According to r2SCAN, Ba2Ti3Ru4O18 [P21/c, no. 14] has an energy above hull of 0.0 meV/atom, a cohesive energy of 5.72 eV/atom and a density of 5.67 g/cm³.

According to r2SCAN+rVV10, neptunium tetrabromide (NpBr4) [C2/m, no. 12] has a mean electron effective mass of 5.50 m_e.